Calculated properties

| crystal | space group | case | theory | remark | quadrupole coupling eQVzz/h of ²⁷Al [MHz] | net spin on the atom (in its Voronoi cell) [electrons] |
|---|---|---|---|---|---|---|
| wurtzite AlN | P63mc | Hf on Al's site next to a vacancy of Al, charge +1, spin 3/2, about Cs symmetry, nucleus: Al with 4 N at 1.87 to 1.88 Å, 1.87 Å from the atom with the most spin, mean of 2 alike | r2SCAN on HSE06 geometries | the ground state is unsure | -2.42 | -0.002 |